PBE0-D3(BJ)//ωB97X-D3(BJ) gives the gas-phase dissociative electron attachment e⁻ + GeMe3(NHtBu) → GeMe3⁻ + NHtBu (remark: not checked against measurements) a reaction threshold energy from thermochemistry at 0 K of 2.27 eV. B2GP-PLYP-D3(BJ)//ωB97X-D3(BJ) gives dissociative ionization of gaseous WOF into WF + O⁺ + 2 e⁻ by electron impact (remark: not checked against measurements) a reaction threshold energy from thermochemistry at 0 K of 21.61 eV. B2GP-PLYP-D3(BJ)//ωB97X-D3(BJ) gives the gas-phase dissociative ionization e⁻ + ZnCl(NSi2H6) → Zn(NSi2H6) + Cl⁺ + 2 e⁻ (remark: not checked against measurements) a reaction threshold energy from thermochemistry at 0 K of 17.34 eV. B2GP-PLYP-D3(BJ)//ωB97X-D3(BJ) gives the gas-phase dissociative electron attachment e⁻ + PhNHMe → C6H6N⁻ (SMILES [NH]c1ccccc1) + CH3 (parent molecule: N-methylaniline) (remark: not checked against measurements) a reaction threshold energy from thermochemistry at 0 K of 1.46 eV. ωB97M-V//ωB97X-D3(BJ) gives the gas-phase dissociative ionization e⁻ + SiMe3(NC4H8) → SiMe3⁺ + NC4H8 + 2 e⁻ (ligand: pyrrolidino) (remark: not checked against measurements) a reaction threshold energy from thermochemistry at 0 K of 10.17 eV. ωB97M-V//ωB97X-D3(BJ) gives the gas-phase DI channel e⁻ + TaClBr → 2e⁻ + TaBr⁺ + Cl (remark: not checked against measurements; a ground state's spin is unsure) a reaction threshold energy from thermochemistry at 0 K of 12.47 eV. B2GP-PLYP-D3(BJ)//ωB97X-D3(BJ) predicts that the gas-phase dissociative ionization e⁻ + SeH(tBu) → Se(tBu)⁺ + H + 2 e⁻ (remark: not checked against measurements) has a reaction threshold energy from thermochemistry at 0 K of 11.49 eV. B2GP-PLYP-D3(BJ)//ωB97X-D3(BJ) predicts that the gas-phase dissociative ionization e⁻ + EtOH → CH3CHOH + H⁺ + 2 e⁻ (parent molecule: ethanol) (remark: this method's mean absolute error is over its lab check's limit) has a reaction threshold energy from thermochemistry at 0 K of 17.49 eV. PBE0-D3(BJ)//ωB97X-D3(BJ) gives the gas-phase dissociative ionization e⁻ + IMe → C4H5N2⁺ (SMILES C[N+]1=[C-][N]C=C1) + CH3 + 2 e⁻ (parent molecule: 1,3-dimethylimidazol-2-ylidene) a reaction threshold energy from thermochemistry at 0 K of 11.61 eV. ωB97M-V//ωB97X-D3(BJ) predicts that the gas-phase dissociative ionization e⁻ + InMeI → InMe + I⁺ + 2 e⁻ (remark: not checked against measurements) has a reaction threshold energy from thermochemistry at 0 K of 11.91 eV. r2SCAN-D4//ωB97X-D3(BJ) gives the gas-phase EI fragmentation pathway LaCl3(AsH3) + e⁻ → [LaCl3]⁺ + AsH3 + 2e⁻ (remark: not checked against measurements) a reaction threshold energy from thermochemistry at 0 K of 10.41 eV. B2GP-PLYP-D3(BJ)//ωB97X-D3(BJ) gives the gas-phase dissociative ionization e⁻ + Zr(SiMe3)Cl3 → ZrCl3 + SiMe3⁺ + 2 e⁻ (remark: not checked against measurements) a reaction threshold energy from thermochemistry at 0 K of 8.69 eV. B2GP-PLYP-D3(BJ)//ωB97X-D3(BJ) gives Co⁻ production from gas-phase CoO by electron attachment with O atom loss (remark: not checked against measurements; spin-contaminated) a reaction threshold energy from thermochemistry at 0 K of 2.49 eV. PBE0-D3(BJ)//ωB97X-D3(BJ) predicts that the gas-phase ion-pair formation e⁻ + ZnH(NHtBu) → Zn(NHtBu)⁺ + H⁻ + e⁻ (remark: not checked against measurements) has a reaction threshold energy from thermochemistry at 0 K of 10.08 eV. ωB97M-V//ωB97X-D3(BJ) predicts that the gas-phase ion-pair formation e⁻ + ZnMe(tBu) → Zn(tBu)⁺ + CH3⁻ + e⁻ (remark: not checked against measurements) has a reaction threshold energy from thermochemistry at 0 K of 9.53 eV. r2SCAN-D4//ωB97X-D3(BJ) predicts that the gas-phase dissociative electron attachment e⁻ + SiCl2(OiPr) → SiCl2⁻ + OiPr (remark: not checked against measurements) has a reaction threshold energy from thermochemistry at 0 K of 1.88 eV.